| formula | symmetry | case | theory | remark | result |
|---|---|---|---|---|---|
| VNbO5 | Pmn21 | +2.4% equibiaxial strain in (001) | r²SCAN | - | lowest Γ-point phonon frequency excluding acoustic modes (imaginary reported as negative) -77.59 1/cm; average electronic part of the relative permittivity 4.845; polarization-averaged long-wavelength refractive index 2.201 |
| In4CdP4Se | R3m | - | GGA-PBEsol | - | lowest Γ-point phonon frequency excluding acoustic modes (imaginary reported as negative) 31.56 1/cm |
| V2NbSi6 | C222 | - | PET-MAD-S 1.6 (machine-learned potential) | - | lowest Γ-point phonon frequency excluding acoustic modes (imaginary reported as negative) 171.0 1/cm |
| HfTiZnGa | I-4m2 | - | HSE | - | lowest Γ-point phonon frequency excluding acoustic modes (imaginary reported as negative) 157.9 1/cm |
| PtPdH6 | R-3 | - | GGA-PBEsol | - | lowest Γ-point phonon frequency excluding acoustic modes (imaginary reported as negative) 100.1 1/cm |
| Ir3Ru3MoTi | P4mm | - | GGA-PBEsol | - | lowest Γ-point phonon frequency excluding acoustic modes (imaginary reported as negative) 116.5 1/cm; ρph(300 K) in the ab plane 15.24 μΩ cm; phonon-limited electrical resistivity ρc at 300 K 24.47 μΩ cm; EPC constant λ 0.509; electronic mean free path ℓ at 300 K 5.670 nm |
| hcp cadmium metal | P63/mmc | under 6 GPa | HSE | doubtful: the k-mesh, or the interpolation on it, may be too coarse | lowest Γ-point phonon frequency excluding acoustic modes (imaginary reported as negative) 63.72 1/cm |
| C6N4 (TCNE) | P21/c | under 2 GPa | r2SCAN+D3(BJ) | - | lowest Γ-point phonon frequency excluding acoustic modes (imaginary reported as negative) 57.07 1/cm |
| AlInP2 | P-4m2 | - | GGA-PBEsol | - | lowest Γ-point phonon frequency excluding acoustic modes (imaginary reported as negative) 96.49 1/cm; average κL at 300 K 34.27 W/(m K); lattice thermal conductivity perpendicular to the c axis at 300 K 37.40 W/(m K); c-axis phonon thermal conductivity κph at T = 300 K 28.00 W/(m K); isotopically pure lattice thermal conductivity κ_pure at 300 K, averaged over x, y and z 34.35 W/(m K) |
| AlAgYLa | P4mm | - | GGA-PBEsol | - | lowest Γ-point phonon frequency excluding acoustic modes (imaginary reported as negative) 77.39 1/cm |
| Au2BaSiSe2Te2 | C2 | constrained to the BaAg2SiSe2Te2 lattice | r²SCAN | - | lowest Γ-point phonon frequency excluding acoustic modes (imaginary reported as negative) 21.85 1/cm |
| Al2CuPt2 | P3m1 | - | PET-OMat-S (machine-learned potential) | - | lowest Γ-point phonon frequency excluding acoustic modes (imaginary reported as negative) 94.65 1/cm |
| AlCuNi | Imma | - | MACE-MPA-0 (machine-learned potential) | - | lowest Γ-point phonon frequency excluding acoustic modes (imaginary reported as negative) -102.3 1/cm |
| NbSc2B6 | P6/mmm | - | LDA | - | lowest Γ-point phonon frequency excluding acoustic modes (imaginary reported as negative) 283.8 1/cm |
| GaAlSrSe4 | Ama2 | constrained to the BaAlGaSe4 lattice | GGA-PBEsol | - | lowest Γ-point phonon frequency excluding acoustic modes (imaginary reported as negative) 37.14 1/cm; average electronic part of the relative permittivity 5.835; polarization-averaged long-wavelength refractive index 2.416 |
| Li2O | Fm-3m | +4.5% uniaxial strain along [001], other dimensions held | PET-OMAD-S (machine-learned potential) | - | lowest Γ-point phonon frequency excluding acoustic modes (imaginary reported as negative) 405.7 1/cm |
| Ge2Sn4SiC | Amm2 | +1.6% uniaxial strain along [100], other dimensions held | PET-MAD-S 1.6 (machine-learned potential) | - | lowest Γ-point phonon frequency excluding acoustic modes (imaginary reported as negative) 48.86 1/cm |
| Mo2ZrN3 | P4/nmm | - | GGA-PBEsol | - | lowest Γ-point phonon frequency excluding acoustic modes (imaginary reported as negative) -157.8 1/cm |
| PdAg3 | Pm-3m | - | rev-vdW-DF2 | - | lowest Γ-point phonon frequency excluding acoustic modes (imaginary reported as negative) 118.9 1/cm |
| CrB-type NbB | Cmcm | - | HSE | - | lowest Γ-point phonon frequency excluding acoustic modes (imaginary reported as negative) 223.1 1/cm |
| SnZn2SiN4 | Pm | - | GGA-PBEsol | - | lowest Γ-point phonon frequency excluding acoustic modes (imaginary reported as negative) 99.42 1/cm |
| Y5Ge | C2/m | - | PET-OMat-S (machine-learned potential) | doubtful | lowest Γ-point phonon frequency excluding acoustic modes (imaginary reported as negative) 36.96 1/cm |
| ScGaO3 | R3c | - | r²SCAN | - | lowest Γ-point phonon frequency excluding acoustic modes (imaginary reported as negative) 175.0 1/cm; average κL at 300 K 9.790 W/(m K); lattice thermal conductivity perpendicular to the c axis at 300 K 9.672 W/(m K); c-axis phonon thermal conductivity κph at T = 300 K 10.03 W/(m K); isotopically pure lattice thermal conductivity κ_pure at 300 K, averaged over x, y and z 9.823 W/(m K) |
| Fe2CoNiPd4P4 | I-42m | +6.75% shear strain between [100] and [001] | r²SCAN | - | lowest Γ-point phonon frequency excluding acoustic modes (imaginary reported as negative) 60.34 1/cm |